Calculated properties

Crystal; Symmetry; Case; Theory; Remark; Result; expt.
Ga2In2As3Sb; P3m1, trigonal; under uniaxial strain of +1.6% in the [1-100] direction; r²SCAN+D3(BJ)+SOC; -; mean atomic volume 27.0 Å³/atom; -
K3F2Br; Immm; +1.5% uniaxial strain along [100]; HSE06; -; calculated bandgap energy 5.83 eV; -
SnCdS2; C2/m, monoclinic; (001) in-plane biaxial strain of +2.4%; N12; without LO-TO splitting; highest phonon wavenumber at q = 0 (without LO–TO splitting) 238 cm^-1; -
Pb4NiIr; P4/mmm, tetragonal; -; PET-OMat-S (machine-learned potential); without LO-TO splitting; highest phonon wavenumber at q = 0 (without LO–TO splitting) 113 cm^-1; -
B8 MgTe; -; (0001) in-plane biaxial strain of +1%; r2SCAN; -; static dielectric constant κ 19.2; unstrained MgTe (β, wurtzite, P63mc): static permittivity = 6.1
SnGeSb2Se5; R3m, rhombohedral; -; r²SCAN+rVV10; without LO-TO splitting; highest phonon wavenumber at q = 0 (without LO–TO splitting) 210 cm^-1; -
Zr4Ge2CN; P-3m1; on the lattice of Zr4Sn2CN; r2SCAN; -; "⟨d_NN⟩ 2.502 Å; ⟨d_NN⟩ (Ge site, 12-fold coordination) 3.193 Å"; -
PtRh2Zr2Y; I4/mmm, tetragonal; -; PET-MAD-S 1.6 (machine-learned potential); doubtful: the cell and its end members may not have kept one structure; energy of mixing ΔE_mix (reference states: YZr2Rh3 and YZr2Pt3, both in space group P4/mmm) -7.728 meV atom⁻¹; -
AgF3; P6322, hexagonal; -; PBEsol; without LO-TO splitting; highest phonon wavenumber at q = 0 (without LO–TO splitting) 502 cm^-1; -
SnGaAlMgAs4; I-4, tetragonal; under an applied pressure of 4 GPa; HSE06; -; calculated minimum direct band gap 1.870 eV; -
Nb2Mg3O8; C2/m, monoclinic; -; MVS; doubtful; conduction-band effective mass 2.57 m0; -
AgSF6; Fm-3m, cubic; -; PET-MAD-S 1.6 (machine-learned potential); -; ΔH_f -1.45 eV atom⁻¹; -
PdHfSi; P-62m, hexagonal; -; PBEsol; -; bulk elastic modulus 183 GPa; -
CuNi4Al5; P4/mmm; -; PBEsol; -; intrinsic resistivity at 300 K 6.8 micro-ohm cm; -
AgCu; P6/mmm, hexagonal; constrained to the CuIn lattice; HSE06; without LO-TO splitting; highest phonon wavenumber at q = 0 (without LO–TO splitting) 182 cm^-1; -
PdPtTiY; F-43m, cubic; -; vdW-DF2; -; lowest optical-branch frequency at the BZ center (negative for an imaginary mode) 50.09 cm^-1; -